First-principles data

Calculations on Ni9Ge(100) (P4/mmm, No. 123) with r2SCAN yield a specific surface energy of 2.4 J m-2.

Calculations on the (101) surface of LiBaCuGeSe4 (I-4) with r2SCAN+rVV10 (remark: perhaps lowered by a distortion) yield a specific surface energy of 0.6 J m-2.

With r2SCAN, we obtain for CoFeP(112) (Pnma, No. 62) a specific surface energy of 1.7 J m-2.

With r2SCAN, we obtain for Fe5Mn2(1-22) (P-1, No. 2) a specific surface energy of 2.2 J m-2.

Calculations on Tc3Re(211) (Pm-3n, No. 223) with PBEsol yield a specific surface energy of 3.1 J m-2.

With r2SCAN, we obtain for Re2Mo2ScC4(01-12) (P-3m1, No. 164) a specific surface energy of 2.6 J m-2.

With r2SCAN, we obtain for Nb2Ba5RbTe10(211) (I422, No. 97) a specific surface energy of 0.3 J m-2.

Calculations on the (10-12) surface of Mn3Ti2TcO9 (P3c1) with r2SCAN+U (remark: may be polar) yield a specific surface energy of 1.6 J m-2.

With r2SCAN, we obtain for the (132) surface of Lu2WRu6Sn3 (Immm) a specific surface energy of 2.0 J m-2.

Calculations on the (01-11) surface of YCuS2 (P3m1) with r2SCAN (remark: may be polar) yield a specific surface energy of 0.6 J m-2.

Calculations on Mn3Cr2(001) (I4/mmm, No. 139) with r2SCAN+rVV10 yield a specific surface energy of 2.2 J m-2.

Calculations on the (01-1) surface of C26H26O2N10S14 (P-1) with r2SCAN+rVV10 yield a specific surface energy of 0.2 J m-2.

With r2SCAN, we obtain for AIS(10-11) (R-3m, No. 166) (remark: may be polar) a specific surface energy of 0.5 J m-2.

Calculations on germanium(IV) sulfide(100) (I-42d, No. 122) with r2SCAN yield a specific surface energy of 0.5 J m-2.

With r2SCAN, we obtain for the (111) surface of Mn2SiO4 (Fddd) a specific surface energy of 0.7 J m-2.

Calculations on scandium carbodiimide(11-20) (R-3c, No. 167) with r2SCAN yield a specific surface energy of 0.7 J m-2.